DFT results

| Formula | Symmetry | Case | Theory | Remark | Result |
|---|---|---|---|---|---|
| hexagonal La2O3 | - | native O interstitial complexed with a native O interstitial, charge -1, spin 1/2, about C1 symmetry, nucleus: O with 1 O at 1.44 Å and 4 La at 2.47 to 3.11 Å, part of the defect, 5.64 Å from the atom with the most spin | hybrid DFT (HSE06) | this charge is never the stable one | ¹⁷O hyperfine coupling (A_xx + A_yy + A_zz)/3 0.10 MHz; ¹⁷O anisotropic HFCC A_aniso (A∥ = A_iso + 2A_aniso) -0.11 MHz; electric quadrupole interaction constant eQV_zz/h of O-17 -17.9 MHz; η_Q 0.05; site spin magnetisation (Voronoi-cell integration) 0.000 electrons |
| wurtzite ZnO | - | Sn-for-Zn substitution complexed with a Mg-for-Zn substitution, charge +1, spin 1/2, about Cs symmetry, nucleus: O with 1 Sn at 2.03 Å and 3 Zn at 2.04 Å, 2.03 Å from the atom with the most spin | DD-PBE0 on HSE06 geometries | probably depends on the cell's size | ¹⁷O hyperfine coupling (A_xx + A_yy + A_zz)/3 -148 MHz; ¹⁷O anisotropic HFCC A_aniso (A∥ = A_iso + 2A_aniso) -10.3 MHz; electric quadrupole interaction constant eQV_zz/h of O-17 -2.60 MHz; site spin magnetisation (Voronoi-cell integration) 0.082 electrons |
| θ-Al2O3 | No. 12 | Hf-for-Al substitution complexed with a Ga-for-Al substitution, charge 0, spin 1/2, on the Al site with 4 O at a mean 1.77 Å and the Al site with 6 O at a mean 1.93 Å, about C1 symmetry, nucleus: O with 1 Al at 1.79 Å, 1 Ga at 1.87 Å and 1 Hf at 2.02 Å, 2.02 Å from the atom with the most spin | PBEsol on HSE06 geometries | this charge is never the stable one | ¹⁷O hyperfine coupling (A_xx + A_yy + A_zz)/3 -73.4 MHz; ¹⁷O anisotropic HFCC A_aniso (A∥ = A_iso + 2A_aniso) -13.9 MHz; electric quadrupole interaction constant eQV_zz/h of O-17 -2.42 MHz; site spin magnetisation (Voronoi-cell integration) 0.102 electrons |
| HfZrO4 | Pc | Cr on Hf's site, polar orthorhombic phase, Hf and Zr in alternate (001) planes, charge +1, spin 1/2, about C1 symmetry, nucleus: O with 2 Zr at 2.12 to 2.39 Å, 1 Cr at 2.13 Å and 1 Hf at 2.26 Å, 2.13 Å from the atom with the most spin | DD-PBE0 on HSE06 geometries | may be spin-contaminated | ¹⁷O hyperfine coupling (A_xx + A_yy + A_zz)/3 2.08 MHz; ¹⁷O anisotropic HFCC A_aniso (A∥ = A_iso + 2A_aniso) 2.53 MHz; electric quadrupole interaction constant eQV_zz/h of O-17 -2.41 MHz; site spin magnetisation (Voronoi-cell integration) 0.000 electrons |
| m-HfO2 | - | Ti-for-Hf substitution complexed with a N-for-O substitution, charge 0, spin 1/2, on the O site with 3 Hf at a mean 2.08 Å, about C1 symmetry, nucleus: O with 1 Ti at 1.87 Å and 2 Hf at 2.12 to 2.19 Å, 2.65 Å from the atom with the most spin | DD-PBE0 on HSE06 geometries | this charge is never the stable one | ¹⁷O hyperfine coupling (A_xx + A_yy + A_zz)/3 -13.3 MHz; ¹⁷O anisotropic HFCC A_aniso (A∥ = A_iso + 2A_aniso) -9.75 MHz; electric quadrupole interaction constant eQV_zz/h of O-17 -1.46 MHz; site spin magnetisation (Voronoi-cell integration) 0.059 electrons |
| monoclinic ZrO2 | P21/c | F on O's site next to interstitial F, charge +1, spin 1/2, on the O site with 3 Zr at a mean 2.09 Å, about C1 symmetry, nucleus: O with 1 F at 2.09 Å and 3 Zr at 2.16 to 2.29 Å, with the most spin | PBEsol on HSE06 geometries | - | ¹⁷O hyperfine coupling (A_xx + A_yy + A_zz)/3 -28.8 MHz; ¹⁷O anisotropic HFCC A_aniso (A∥ = A_iso + 2A_aniso) -96.5 MHz; electric quadrupole interaction constant eQV_zz/h of O-17 -9.10 MHz; site spin magnetisation (Voronoi-cell integration) 0.625 electrons |
| rocksalt MgO | - | Ge-for-Mg substitution, charge +1, spin 1/2, about Oh symmetry, nucleus: O with 1 Ge at 2.08 Å and 5 Mg at 2.13 to 2.15 Å, 2.08 Å from the atom with the most spin, mean of 6 alike | DD-PBE0 on HSE06 geometries | this charge is never the stable one | ¹⁷O hyperfine coupling (A_xx + A_yy + A_zz)/3 -95.2 MHz; ¹⁷O anisotropic HFCC A_aniso (A∥ = A_iso + 2A_aniso) -15.6 MHz; electric quadrupole interaction constant eQV_zz/h of O-17 -2.66 MHz; site spin magnetisation (Voronoi-cell integration) 0.094 electrons |
| hafnon (HfSiO4) | - | La-for-Hf substitution complexed with a La-for-Hf substitution, charge -1, spin 1/2, about C2h symmetry, nucleus: O with 1 Si at 1.62 Å, 1 Hf at 2.11 Å and 1 La at 2.45 Å, 2.98 Å from the atom with the most spin, mean of 4 alike | PBEsol on HSE06 geometries | - | ¹⁷O hyperfine coupling (A_xx + A_yy + A_zz)/3 -0.48 MHz; ¹⁷O anisotropic HFCC A_aniso (A∥ = A_iso + 2A_aniso) -2.05 MHz; electric quadrupole interaction constant eQV_zz/h of O-17 -3.47 MHz; site spin magnetisation (Voronoi-cell integration) 0.012 electrons |
| β-Ga2O3 | C2/m | F on O's site next to Li on Ga's site, charge +1, spin 1, on the Ga site with 4 O at a mean 1.84 Å and the O site with 3 Ga at a mean 1.91 Å, about Cs symmetry, nucleus: O with 3 Ga at 1.85 to 2.00 Å, 2.48 Å from the atom with the most spin, mean of 2 alike | DD-PBE0 on HSE06 geometries | - | ¹⁷O hyperfine coupling (A_xx + A_yy + A_zz)/3 -18.3 MHz; ¹⁷O anisotropic HFCC A_aniso (A∥ = A_iso + 2A_aniso) -11.9 MHz; electric quadrupole interaction constant eQV_zz/h of O-17 3.30 MHz; site spin magnetisation (Voronoi-cell integration) 0.134 electrons |
| rutile GeO2 | - | Fe-for-Ge substitution, charge +1, spin 3/2, about D2h symmetry, nucleus: O with 3 Ge at 1.88 to 1.91 Å, 3.92 Å from the atom with the most spin, mean of 8 alike | PBEsol on HSE06 geometries | not a gapped ground state in this method | ¹⁷O hyperfine coupling (A_xx + A_yy + A_zz)/3 -0.26 MHz; ¹⁷O anisotropic HFCC A_aniso (A∥ = A_iso + 2A_aniso) -0.59 MHz; electric quadrupole interaction constant eQV_zz/h of O-17 7.67 MHz; site spin magnetisation (Voronoi-cell integration) 0.009 electrons |
| quartz (SiO2) | No. 154 | S-for-O substitution complexed with a Mg-for-Si substitution, charge -1, spin 1/2, about C1 symmetry, nucleus: O with 1 Si at 1.57 Å and 1 Mg at 1.89 Å, 2.67 Å from the atom with the most spin | hybrid DFT (HSE06) | - | ¹⁷O hyperfine coupling (A_xx + A_yy + A_zz)/3 -48.5 MHz; ¹⁷O anisotropic HFCC A_aniso (A∥ = A_iso + 2A_aniso) -18.9 MHz; electric quadrupole interaction constant eQV_zz/h of O-17 -2.36 MHz; η_Q 0.77; site spin magnetisation (Voronoi-cell integration) 0.115 electrons; net s-electron spin within the atom's projector augmented-wave sphere 0.007 electrons |
| cubic Y2O3 | - | Fe-for-Y substitution, charge +2, spin 3/2, on the Y site with 6 O at a mean 2.28 Å, about S6 symmetry, nucleus: O with 1 Fe at 1.94 Å and 3 Y at 2.39 to 2.42 Å, 1.94 Å from the atom with the most spin, mean of 6 alike | DD-PBE0 on HSE06 geometries | - | ¹⁷O hyperfine coupling (A_xx + A_yy + A_zz)/3 -4.70 MHz; ¹⁷O anisotropic HFCC A_aniso (A∥ = A_iso + 2A_aniso) 7.25 MHz; electric quadrupole interaction constant eQV_zz/h of O-17 -7.50 MHz; site spin magnetisation (Voronoi-cell integration) -0.058 electrons |
| zircon (ZrSiO4) | - | Y-for-Zr substitution complexed with an Y-for-Zr substitution, charge -1, spin 1/2, about Cs symmetry, nucleus: O with 1 Si at 1.68 Å and 2 Y at 2.34 to 2.47 Å, with the most spin | PBEsol on HSE06 geometries | - | ¹⁷O hyperfine coupling (A_xx + A_yy + A_zz)/3 -14.1 MHz; ¹⁷O anisotropic HFCC A_aniso (A∥ = A_iso + 2A_aniso) -60.4 MHz; electric quadrupole interaction constant eQV_zz/h of O-17 -5.75 MHz; site spin magnetisation (Voronoi-cell integration) 0.412 electrons |